We ran PBEsol on HSE06 geometries on a substitutional magnesium impurity at the zinc site paired with a substitutional tin impurity at the zinc site in wurtzite zinc monoxide (charge +1, spin 1/2, about Cs symmetry, nucleus: O with 4 Zn at 1.96 to 1.99 Å, 3.79 Å from the atom with the most spin) (remark: probably depends on the cell's size) and found that its a_iso(¹⁷O) is -17.0 MHz, its A_dip(¹⁷O) (A∥ = A_iso + 2A_dip) is -0.59 MHz, its ¹⁷O quadrupolar coupling constant C_Q is -0.35 MHz and its Voronoi spin population of the atom is 0.008 electrons.
When a hydrogen interstitial paired with a hydrogen interstitial in θ-aluminum(III) oxide (charge -1, spin 1/2, about C1 symmetry, nucleus: O with 1 H at 1.50 Å and 3 Al at 1.84 to 1.92 Å, 1.5 Å from the atom with the most spin) is calculated with r2SCAN on HSE06 geometries (remark: this charge is never the stable one; in a test radical the isotropic part was over 25% off the all-electron value), the a_iso(¹⁷O) is -144 MHz and the A_dip(¹⁷O) (A∥ = A_iso + 2A_dip) is -37.4 MHz.